DFT results

| Compound | Space group | Case | Method | Remark | Result |
|---|---|---|---|---|---|
| AgCo3Nb2 | R-3m | - | MS2 | - | density of states within about 0.2 eV of the Fermi energy 1.018 states/eV per atom; electron spin polarization in an energy window around EF 12.87 %; maximum atom-resolved spin moment 1.533 μB |
| S4SnZr | P-4m2 | - | revPBE | doubtful | density of states within about 0.2 eV of the Fermi energy 0.089 states/eV per atom |
| Cr2Si | P-3m1 | (11-20) in-plane biaxial strain of -2.4% | GGA-PBEsol | doubtful | density of states within about 0.2 eV of the Fermi energy 0.944 states/eV per atom; electron spin polarization in an energy window around EF -21.50 %; maximum atom-resolved spin moment 1.085 μB |
| CoCu2Al | P4/mmm | on the lattice of RuCu2Al | LDA | - | density of states within about 0.2 eV of the Fermi energy 0.969 states/eV per atom; Fermi velocity averaged over the Fermi surface 2.500 10⁵ m/s; electron spin polarization in an energy window around EF -57.91 %; maximum atom-resolved spin moment 1.284 μB |